DFT results

ωB97M-V//r²SCAN+rVV10 gives H2O on the clean C(100) (2×1) surface, dimers symmetric (coverage 0.99 per nm², reacted: split into OH (on C) and H (on C), 1 O-H bond opened) (remark: the same calculation in r2SCAN+rVV10 missed its lab check; other products may be lower) a reactive chemisorption energy, gas-phase reference (negative = exothermic) of -3.34 eV.

HSE06 on r²SCAN geometries predicts that an H atom (of a hydroxyl; nearest O at 0.985 and 1.85 Å; its O has Zn at 1.99 Å (which has 4 O), In at 2.12 Å (6 O), In at 2.55 Å (6 O)) at interstitial H (charge +1; as a hydroxyl; nearest metals Zn at 2.5 Å, Zn at 2.7 Å, Ga at 2.8 Å, In at 2.8 Å and In at 2.9 Å) in amorphous In-Ga-Zn-O (In:Ga:Zn = 2:2:1) (remark: such values missed their lab check, which had only other elements; a learned potential made the glass) has a ²H quadrupolar coupling constant (C_Q) of 0.236 MHz and an asymmetry parameter of the nuclear quadrupole interaction of 0.04.

rev-vdW-DF2 gives bond scission in Al(CH3)2Cl* forming Al(CH3)2* + Cl* on Al-terminated θ-CuAl2(001) after preadsorption of 10.9 N atoms nm⁻² (cell cross-section 1.46 nm^2) (remark: this method missed its lab check on clean surfaces' barriers; the surface itself rearranges; may include a further rebuilding of the surface; any barrier to entering the layer is left out) an ETS relative to the gas-phase reactant of -1.31 eV.

RPA+rSE@PBEsol//r²SCAN+rVV10 gives SiMe3(OMe) adsorbed on a free monolayer of MoS2 (molecular adsorbate, areal density 0.72 nm⁻²) (remark: not checked against measurements) an E_ads (negative for stable adsorption) of -0.43 eV.

r²SCAN predicts that Ti substituting for Al in alpha-AlF3 (remark: this charge state isn't settled) has a minimum Ti–F interatomic distance in charge state +1 of 1.87 Å, an off-center displacement of Ti (charge state +1) of 0.00 Å, a minimum Ti–F interatomic distance in charge state 0 of 1.94 Å, an off-center displacement of Ti (charge state 0) of 0.00 Å, a minimum Ti–F interatomic distance in charge state -1 of 2.06 Å and an off-center displacement of Ti (charge state -1) of 0.00 Å.

rev-vdW-DF2//r²SCAN+rVV10 predicts that the reaction O-H* + Mo(NMe2)4 → O-Mo(NMe2)3* + HNMe2 (Mo(NMe2)4 = tetrakis(dimethylamido)molybdenum) on amorphous TiO2 with 4.1 OH per nm² (1.46 nm² cell) (remark: not checked against measurements; one patch of a glass that a learned potential made) has an energy of the adsorbed products relative to the separated reactants of -2.43 eV, an energy of the separated products relative to the separated reactants of -1.59 eV and a gaseous product desorption energy of 0.84 eV.

r²SCAN+rVV10 predicts that Sc-doped wurtzite Zn0.67Mg0.33O with Sc on 4.17% of cation sites and charge-compensating vacancies on 2.08% of cation sites (no applied stress, one SQS realization with cell contents Zn29Mg16Sc2O48) has a mean Born effective charge of Zn, ⊥ c of 2.01 e, a mean Born effective charge of zinc parallel to the c axis of 2.05 e, a mean Born effective charge of Mg, ⊥ c of 1.89 e, a mean Born effective charge of magnesium parallel to the c axis of 1.98 e, a mean Born effective charge of Sc, ⊥ c of 3.13 e and a mean Born effective charge of scandium parallel to the c axis of 3.50 e.

rev-vdW-DF2//r²SCAN+rVV10 predicts that the reaction SiHCl3(g) → SiHCl2* + Cl* (dissociative adsorption; the two halves go to the two atoms of one dimer) at whichever two nearby dimer atoms give the lowest path (bare Si and bare Si) on clean Si(001)-2×1, strained by −1.5% in its plane (2.29 nm² cell) (remark: not checked against measurements) has an adsorption energy prior to reaction, negative for binding of -0.40 eV and a reaction energy from separated reactants to product of -2.27 eV.

r²SCAN+rVV10 predicts that HfCl4 adsorbed on bare monoclinic HfO2(001) (coverage 0.95 per nm², intact) (remark: partly dissociated, with a bond stretched by over 18%; the surface is metastable, as it has a lower form; a bond of the surface opens) has a distortion energy of the surface on adsorption of 2.79 eV, an energy cost of distorting the adsorbate from its free geometry to its adsorbed geometry of 3.22 eV, an adsorbate-slab interaction energy, excluding deformation energies of -10.40 eV, an E_ads,nl (nonlocal dispersion part of the adsorption energy) of -0.67 eV, a change in zero-point vibrational energy on adsorption of 0.04 eV and a highest normal-mode wavenumber of the adsorbate in the harmonic approximation of 372 cm⁻¹.

rev-vdW-DF2 predicts that the reaction HMe-amd* → Me-amd* + H* on Si-terminated NiSi2(111) (HMe-amd: N,N'-dimethylacetamidine, Me-amd: N,N'-dimethylacetamidinate) (remark: not checked against measurements) has an energy change of the surface reaction, each species adsorbed on its own of -0.34 eV.

harmonic transition-state theory on r²SCAN+rVV10//rev-vdW-DF2 gives Cl atom transfer from adsorbed SiClF3 to the Si-terminated CoSi2(111) surface, leaving SiF3* (remark: the same calculation in rev-vdW-DF2 missed its lab check on barriers) a log10 of the forward rate coefficient in s⁻¹ at 200 °C of 2.7, a log10 of the forward rate coefficient in s⁻¹ at 300 °C of 4.4, a log10 of the forward rate coefficient in s⁻¹ at 400 °C of 5.5, a log10(k_rev/s⁻¹) at 300 °C, per site at unit coverages of -3.5 and a reactive sticking coefficient at 300 °C (log10) of -9.1.

LAK on r²SCAN geometries gives a Zn atom (with a share of the trapped electrons; neighbours O at 1.98, 2.04 and 2.05 Å; nearest metal Ga at 2.38 Å; 3.55 Å from the defect) at interstitial H (charge -1; as a hydroxyl; nearest metals Zn at 2.4 Å, Ga at 2.5 Å, Zn at 2.5 Å, Zn at 2.5 Å and Ga at 3.0 Å) in amorphous Ga-Zn-O with Ga:Zn = 1:2 (remark: such values missed their lab check; a learned potential made the glass; metals trap two of the electrons, and in HSE06 such forms are almost never as stable as charge +1) a ⁶⁷Zn quadrupolar coupling constant C_Q of -23.3 MHz and an asymmetry parameter of the nuclear quadrupole interaction of 0.63.

PBEsol (partly with r²SCAN force constants) + T-matrix and Boltzmann transport gives Pb on In's site in zinc-blende InP (space group F-43m) (charge +1, no free-carrier scattering, 1e20 defects/cm³) (remark: the same calculation in r2SCAN missed its lab check on dopants that give free carriers; the defect's scattering is probably a little low) a relative reduction in κph (300 K) of 52 % and an increase in thermal resistivity at room temperature of 21 m K/kW.

ωB97M-V//ωB97X-D3(BJ) predicts that gaseous Re(OMe) (name: methoxorhenium) (remark: not checked against measurements) has a vertical ionization energy of 7.51 eV, an adiabatic ionization energy of 7.44 eV, a vertical electron affinity EA_v of 0.60 eV, an electron affinity (adiabatic) of 0.91 eV and a vertical electron detachment energy of the anion of 1.08 eV.

LAK + Boltzmann transport with a constant relaxation time gives CsCl-type MgRh (DFT-r2SCAN optimised crystal structure) (remark: the same calculation in r2SCAN missed its lab check on Hall coefficients for a constant mean free path) an ordinary RH at 295 K (low-field limit, negative if electron-like) of 0.563 ×10⁻¹⁰ m³/C.

r²SCAN+rVV10 gives ZrO2:Ge (Pca2₁, Ge on 6.25% of cation sites) (film orientation (111), biaxial strain +2%, one Zr30Ge2O64 SQS, switching path: uniform, via tetragonal) (remark: not checked against measurements; the polar phase is strongly distorted; the path passes a structure below both polar states; the tetragonal structure is distorted) a ferroelectric switching barrier of 18.7 meV per formula unit.

HSE06 + Boltzmann transport with a constant mean free path gives CaHgPb (space group P63/mmc, #194) (DFT-r2SCAN optimised crystal structure) (remark: not checked against measurements) a transverse Lorentz-force magnetoresistance Δρ/ρ (mean over three axes, B × MFP = 100 T nm) of 2.9 %, a transverse Lorentz-force magnetoresistance Δρ/ρ (mean over three axes, B × MFP = 1000 T nm) of 57 %, an orbital Δρ∥/ρ0 averaged over three axes at Bℓ = 100 T·nm of 0.82 % and an orbital Δρ∥/ρ0 averaged over three axes at Bℓ = 1000 T·nm of 11 %.

a collision-limit estimate on r²SCAN-D4//PBE0-D3(BJ) gives the gas-phase reaction AlMe2Cl(SMe2) → AlMe2Cl + Me2S (remark: not checked against measurements) an upper bound on log10(k∞/s⁻¹) at 200 °C of 8.5, an upper bound on log10(k∞/s⁻¹) at 300 °C of 10.2 and an upper bound on log10(k∞/s⁻¹) at 400 °C of 11.4.

PBE0-D3(BJ) gives gaseous [InMe2I]2 a magnitude of the dipole moment of 0.03 D, an E_HOMO of -7.13 eV, a theoretical frontier orbital energy gap of 6.37 eV, a zero-point vibrational correction of 378.8 kJ/mol, an entropy at 298 K and standard pressure of 595 J/(mol K) and a harmonic wavenumber of the strongest infrared band of 749 cm⁻¹.

ωB97M-V//ωB97X-D3(BJ) predicts that gaseous WF3(OH) (name: trifluoro(hydroxo)tungsten) has a W 5d weight in the excess-electron MO of the relaxed anion of 80 %, a F 2p weight in the excess-electron MO of the relaxed anion of 14 % and a r.m.s. radius of the attached electron's orbital in the geometry-optimised anion of 1.3 Å.

LAK on r²SCAN geometries gives an O atom (bonded to 2 In and 1 Ga; 2.55 Å from the defect) at interstitial H (charge -1; as a hydroxyl; nearest metals Ga at 2.3 Å, In at 2.4 Å, In at 2.6 Å, Zn at 2.7 Å and In at 2.7 Å) in amorphous In-Ga-Zn-O (In:Ga:Zn = 4:1:1) (remark: such values missed their lab check; a learned potential made the glass; metals trap two of the electrons, and in HSE06 such forms are almost never as stable as charge +1; the sign means little, as η is near 1) a ¹⁷O QCC (C_Q) of -3.27 MHz.

HSE gives N on O's site in amorphous In-Ga-Zn oxide (In:Ga:Zn = 2:1:2) (at an O site originally bonded to Ga at 1.78 Å, Ga at 1.91 Å, In at 2.15 Å) (remark: a learned potential made the glass; not checked against measurements, and a related check on crystals missed; a single hole may be bound too weakly; one site in one model) an effective U parameter (correlation energy) of 0.09 eV.

ωB97M-V/C-PCM//B3LYP-D4 predicts that the reaction [Al(OH)3–NH2]⁻(aq) + HF(aq) (Al–N cleavage, cluster model of AlN in alkali) (3 extra explicit H2O, [etchant] = 1 M, incoming ligand coordinates to the metal first) (remark: this method missed its lab check; the change with temperature is unreliable; the metal has fewer neighbors than in many solids, so may react far more easily than its film; the metal may hold too few waters; ωB97M-V's barriers on metals are below measured ones) has a log10(k_Eyring/s⁻¹) per bond at 80 °C with 1 mol/L etchant of 11.8.

ωB97M(2)//PBE0-D3(BJ) predicts that the gas-phase reaction GeEtCl3 → GeCl3 + Et has a BDE at 298 K of 329.3 kJ/mol.